DFT results

Hf2NbWC4 (R-3m, no. 166) by DFT (r2SCAN) -> volumetric mass density 12.32 g cm⁻³, energy relative to competing phases 25 meV per atom, cohesion energy 7.93 eV per atom, D(EF) 0.21 per eV per atom
Zr7Ni8RuAs8 (Pm, no. 6) by DFT (r2SCAN) (remark: the magnetic order is undecided) -> highest magnetic moment on any atom 0.54 Bohr magnetons, saturation magnetization 0.03 T, magnitude of the spin polarisation of the Fermi-level density of states 1 %, energetic preference for ferromagnetism over the lowest-lying alternative ordering 0.7 meV per magnetic atom
beryllium fluoride (Cmcm, no. 63) by DFT (r2SCAN) -> net spin moment 0.00 μB per atom
Hf2TiTa5Au2 (Pmma, no. 51), (001) surface plane by DFT (r2SCAN) (remark: on (001), O next to Hf, H to Au) -> dissociative adsorption barrier of gas-phase H2O (r2SCAN) 0.77 eV, r2SCAN activation energy for dissociation of adsorbed H2O 1.07 eV, r2SCAN transition-state energy for H2O dissociation 0.77 eV, final-state energy for H2O dissociation onto adjacent sites (r2SCAN) -0.62 eV
Ta3NbW2Re4 (I4/mmm) by DFT (r2SCAN) -> net spin moment 0.00 μB per atom
NiAs2O4 (P42/mbc, no. 135) by r2SCAN+U -> volumetric mass density 4.70 g cm⁻³, energy relative to competing phases -40 meV per atom
CdI (P-3m1, no. 164), neutral missing Cd atom by r2SCAN+rVV10 -> change in total cell magnetization due to one vacancy 0.00 Bohr magnetons
CaNi8Zn4 (I4/mmm, no. 139) by DFT (r2SCAN) -> average volume per atom 12.6 A^3/atom